Computed values

- β-Si3N4, point defect Va(N), charge -2, spin 1/2, on the N site with 3 Si at a mean 1.74 Å, about Cs symmetry, nucleus: N with 3 Si at 1.71 to 1.81 Å, 3.79 Å from the atom with the most spin, mean of 2 alike: DD-PBE0 on HSE06 geometries isotropic ¹⁴N hyperfine coupling a 3.81 MHz, axial ¹⁴N hyperfine coupling b (A∥ = a + 2b) 0.45 MHz, quadrupole coupling eQVzz/h of ¹⁴N -2.38 MHz, net spin on the atom (in its Voronoi cell) 0.014 electrons
- ZnTe, point defect Sb(Zn): HSE06 hybrid DFT (remark: spin-orbit coupling matters here, and is left out; a charge may not be stable) transition level above valence band (+2/+1) 0.09 eV, transition level below conduction band (+2/+1) 2.23 eV, transition level above valence band (-1/-2) 2.24 eV, transition level below conduction band (-1/-2) 0.09 eV
- transition state for conversion of HfI4 and HCl into HfClI3 and HI by homogeneous vapor-phase protonolysis, singlet path: ωB97X-D3(BJ) H-I distance (forming bond) 1.84 Å, H-I Mayer bond order (forming bond) 0.52
- gas-phase reaction TeMe(OiPr) → TeMe + OiPr: r²SCAN-D4//PBE0-D3(BJ) (remark: not checked against measurements; spin-orbit coupling is treated only roughly) bond dissociation enthalpy at 298 K 199.9 kJ/mol
- gaseous SiF(OH), name: fluoro(hydroxo)silicon: binary-encounter-Bethe (BEB) theory on Hartree-Fock orbitals with an ωB97M-V threshold (remark: not checked against measurements) total electron-impact ionization cross section at 100 eV 5.32 Å², total electron-impact ionization cross section at 200 eV 4.49 Å², total electron-impact ionization cross section at 500 eV 2.79 Å², total electron-impact ionization cross section at 1000 eV 1.73 Å²
- bare alpha-Al2O3 (0001), surface Al atom (bonded to 5 O; 1.5 Å below the adsorbate-free surface's top heavy atom) beside reacted SiHMe3 (split into C2H7Si (on Al and O) and CH3 (on Al)), coverage 0.73 per nm²: r²SCAN on r²SCAN+rVV10 geometries (remark: other products may be lower) Bader charge of Al (ground state) 2.51 e, Bader charge of Al (with the core hole, counting its charge) 2.95 e
- wz-Al0.75Sc0.25N with O impurities on 6.25% of anion lattice sites, compensated by vacancies on 2.08% of cation lattice sites, (0001) film at +3% biaxial strain, one quasi-random Al35Sc12N45O3 cell, single domain: DFT (PBEsol) (remark: not checked against measurements) elastic constant C11 271 GPa, elastic constant C12 118 GPa, elastic constant C13 116 GPa, elastic constant C33 148 GPa, elastic constant C44 111 GPa
- gaseous PhCHO, name: benzaldehyde: binary-encounter-Bethe (BEB) theory on Hartree-Fock orbitals with an ωB97M-V threshold (remark: not checked against measurements) total electron-impact ionization cross section at 10 eV 0.116 Å², total electron-impact ionization cross section at 12 eV 0.764 Å², total electron-impact ionization cross section at 15 eV 1.97 Å², total electron-impact ionization cross section at 20 eV 4.74 Å², total electron-impact ionization cross section at 30 eV 9.42 Å², total electron-impact ionization cross section at 50 eV 13.7 Å²